First-principles data

Formula & Case & Functional & Remark & Result \\
\hline
gas-phase reaction Y(OEt)3 + NH3 → Y(NH2)(OEt)2 + EtOH & - & transition-state theory on PBE0-D3(BJ) & not checked against measurements; the saddle lies below the separated products; the reactants first form a complex; the barrier from the reactants' complex may be much higher & log10 of the rate per molecule in s⁻¹ under 100 Pa of the co-reactant (200 °C) -0.7; log10 of the rate per molecule in s⁻¹ under 100 Pa of the co-reactant (300 °C) 0.8; log10 of the rate per molecule in s⁻¹ under 100 Pa of the co-reactant (400 °C) 2.0 \\
amorphous In-Ga oxide (In:Ga = 1:2) & O vacancy (charge +1; the missing O was bonded to 1 In and 2 Ga; nearest metals In at 2.1 Å, Ga at 2.3 Å, Ga at 2.4 Å, In at 3.1 Å and Ga at 3.5 Å) & HSE06 on r2SCAN geometries & not checked against measurements; a learned potential made the glass; this form is never the stable one in HSE06 & standard deviation of the whole ESR pattern from In, Ga and H hyperfine splittings 670.2 mT; standard deviation of the whole ESR pattern from In, Ga and H hyperfine splittings (without the nucleus that adds most) 19.6 mT; participation ratio of the spin (as a share of a cell of about 180 atoms) 0.020 \\